With vdW-DF2, we obtain for HNMe2 adsorbed on bare β-Mo2N(001) (molecularly adsorbed at 0.69 per nm²) (remark: the surface is metastable, as it has a lower form) a shortest bond from adsorbate N to surface Mo of 2.38 Å.
With rev-vdW-DF2, we obtain for NH₂ on (CH₃)₃CN-precovered Mo(110) (2.9 (CH₃)₃CN/nm²) (cell cross-section 1.75 nm^2) a shortest bond from adsorbate N to surface Mo of 2.17 Å and a N-H bond length within the adsorbate of 1.02 Å.